| Formula | Symmetry | Case | Method | Remark | Result |
|---|---|---|---|---|---|
| the reaction SiH2OC(CH3)(CHC(CH3)(O))* → SiHOC(CH3)(CHC(CH3)(O))* + H* on Rh(100) | - | - | r2SCAN+rVV10//rev-vdW-DF2 | the same calculation in rev-vdW-DF2 missed its lab check | activation barrier from the adsorbed reactant 0.26 eV |
| cubic Sc-Al compound ScAl | Pm-3m | isolated 3.02 nm thick (111) slab, 31-atomic-layer slab with two Al-terminated surfaces | r2SCAN meta-GGA | - | relaxed interlayer spacing (layers 1 and 2 from the top) 0.774 Å; relaxed interlayer spacing (layers 2 and 3 from the top) 0.908 Å; relaxed interlayer spacing (layers 3 and 4 from the top) 1.107 Å |
| alpha-quartz SiO2 | P3221 | P on Si's site next to Zr on Si's site, charge 0, spin 1/2, about C1 symmetry, nucleus: Zr with 5 O at 1.92 to 2.76 Å, part of the defect, 3.15 Å from the atom with the most spin | DD-PBE0 on HSE06 geometries | this charge is never the stable one; the isotropic part lacks core polarization | axial ⁹¹Zr hyperfine coupling b (A∥ = a + 2b) 0.26 MHz |
| missing oxygen atom in amorphous In-Hf oxide with an In-to-Hf atomic ratio of 5:1 | - | - | HISS | a learned potential made the glass; not checked against measurements | standard deviation over sites of the lowest single-hop barrier (charge +2, the vacancy moves) 0.39 eV |